DFT results

1. cubic rhodium silicide in P2₁3, r2SCAN-optimized geometry: LAK + Boltzmann transport with a constant relaxation time (remark: the same calculation in r2SCAN missed its lab check on Hall coefficients for a constant mean free path; the mean Hall coefficient's sign depends on the scattering that is assumed) normal Hall coefficient at 295 K (low field, negative for n-type conduction) -46.3 ×10⁻¹⁰ m³/C
2. WAl12 in Im-3, r2SCAN structure: r2SCAN + Boltzmann transport with a constant relaxation time (remark: this method missed its lab check on Hall coefficients for a constant mean free path) normal Hall coefficient at 295 K (low field, negative for n-type conduction) -4.79 ×10⁻¹⁰ m³/C